Computed values

Within r²SCAN, the Nb-Rh-Pt compound Nb6RhPt in Pm-3 is found to have an unscreened Drude ħω_p of 2.87 eV, a lowest-energy plasmon of 16.35 eV, a plasmonic FOM (−Re ε/Im ε) at 633 nm of 0.14, an opaque-surface solar absorptance α_sol of 32 %, a visible light transmission (VLT) through a 10 nm film of 10 % and a mean imaginary dielectric constant ε₂ due to interband transitions at wavelengths of 800 to 2500 nm of 72.
lanthanum palladium arsenide (LaPd4As3) in P4/mmm was studied in r²SCAN, where its unscreened Drude ħω_p equals 4.39 eV, its lowest principal unscreened plasma frequency equals 3.80 eV, its lowest-energy plasmon equals 13.72 eV, its plasmonic FOM (−Re ε/Im ε) at 633 nm equals 0.18, its opaque-surface solar absorptance α_sol equals 45 % and its visible light transmission (VLT) through a 10 nm film equals 36 %.
Within r²SCAN, V4GeSiC2 in P-6m2 is found to have an unscreened Drude ħω_p of 3.71 eV, a lowest principal unscreened plasma frequency of 3.37 eV, a lowest-energy plasmon of 22.22 eV, a plasmonic FOM (−Re ε/Im ε) at 633 nm of 0.01, an opaque-surface solar absorptance α_sol of 45 % and a visible light transmission (VLT) through a 10 nm film of 27 %.
Within r²SCAN, the Y-In-Ga compound Y2In2Ga in C2/m is found to have an unscreened Drude ħω_p of 3.05 eV, a lowest principal unscreened plasma frequency of 2.82 eV, a lowest-energy plasmon of 12.83 eV, an opaque-surface solar absorptance α_sol of 46 %, a visible light transmission (VLT) through a 10 nm film of 25 % and a hyperbolic window width of 0.00 eV.